First-principles data

When BaCaAuBi [F-43m, #216] is calculated with DFT (PBEsol), the calculated smallest direct gap is 0.699 eV.
When Al3NPAs [Imm2, #44] ((001) in-plane biaxial strain of -3%) is calculated with DFT (r2SCAN), the energy relative to the unstrained cell is 16.61 meV/atom and the mean in-plane stress, positive in tension is -5.304 GPa.
We ran PBEsol+D3(BJ) on BAl3P3Sb [Amm2, #38] and found that its mean electron mass is 0.33 electron masses.
We ran r2SCAN+D4 on Ba5SrS2Se4 [C2/m, #12] (remark: doubtful: it includes the strain energy of another functional's geometry) and found that its energy of formation is -2.41 eV per atom.